Simulation summary

DFT-r2SCAN run on wurtzite AlN (P63mc), C on N's site, charge -1 finished: d(C–Al) for the 3 closest Al atoms = 1.88 Å, C–Al stretching force constant for the 3 nearest Al neighbors = 13.7 eV/Å², separation between carbon and its 4th closest neighboring aluminum atom = 1.91 Å, spring constant along the line from carbon to the 4th closest aluminum atom = 12.2 eV/Å²
DFT-PBEsol run on AlSb (F-43m), C on Sb's site, charge -1 finished: d(C–Al) for the 4 closest Al atoms = 2.05 Å, C–Al stretching force constant for the 4 nearest Al neighbors = 5.9 eV/Å²
DFT-HSE06 run on alpha-Al2O3 (R-3c, #167), carbon substituting for oxygen, in the q = -2 charge state finished: d(C–Al) for the 2 closest Al atoms = 1.82 Å, C–Al stretching force constant for the 2 nearest Al neighbors = 18.4 eV/Å², distance from C to each of its 3rd to 4th closest Al neighbors = 1.88 Å, radial force constant per pair for the 3rd to 4th shortest C–Al distances = 12.7 eV/Å²